Simulation summary

At the r2SCAN meta-GGA level, orthorhombic CrB4 (Pnnm) shows an electron-phonon resistivity at 300 K of 15.7 micro-ohm cm.
According to Meep, on r²SCAN+rVV10, rhombohedral Ba2Ni2Cu (R-3m) has a WGP extinction ratio at 248 nm of 10.2 dB and a wire-grid transmittance T at λ = 248 nm of 34 %.